{"formula": "calcium fluoride", "sg": "Fm3̄m", "case": "H interstitial adjacent to La on the Ca site (Hᵢ–La_Ca)", "xc": "HSE06", "remark": "the host may rearrange around La_Ca–H_i(-2); the host may rearrange around La_Ca(-1)", "binding energy (La_Ca⁻ + Hᵢ⁻ ⇌ (La_Ca–Hᵢ)²⁻, energy cost of separating the pair) [eV]": 0.11}
{"formula": "monoclinic hafnium oxide", "case": "Ba on the Hf site (Ba_Hf)", "xc": "HSE06", "metastable (-/2-) CTL above the VBM [eV]": 1.51, "metastable (-/2-) CTL below the CBM [eV]": 4.18}
{"formula": "La6Ir2Te3Se", "sg": "C2/m", "case": "(20-1) surface, ending in half a plane of Te over Te and 3 La", "xc": "r2SCAN+rVV10", "electron work function [eV]": 4.53}
{"formula": "strontium zinc oxide", "sg": "Pnma", "case": "O self-interstitial (Oᵢ)", "xc": "r2SCAN with HSE06 band edges", "emission linewidth at room temperature for hole capture by the -2 charge state [eV]": 0.57}
{"formula": "ZrCr₂ (110)", "sg": "Cmcm", "case": "Zr₂Cr termination above 2 Cr", "xc": "r2SCAN", "surface relaxation Δz of the outer Cr atoms (relative to the slab center, outward positive) [Å]": 0.05, "surface relaxation Δz of the outer Zr atoms (relative to the slab center, outward positive) [Å]": -0.13}
{"formula": "Ca3GaO", "sg": "Pm-3m", "case": "(110) surface, ending in 1.5 Ca (out of 2 Ca) over CaGaO", "xc": "r2SCAN", "electron work function [eV]": 3.00}
{"formula": "Y2O2(CN2)", "sg": "P-3m1", "case": "(0001) surface, ending in O over Y", "xc": "r2SCAN", "surface relaxation Δz of the outer O atoms (relative to the slab center, outward positive) [Å]": 0.04}
{"formula": "quartz (silica)", "sg": "P3₂21", "case": "P on the Si site (P_Si)", "xc": "HSE06", "(+/-) CTL above the VBM [eV]": 6.09, "(+/-) CTL below the CBM [eV]": 1.72}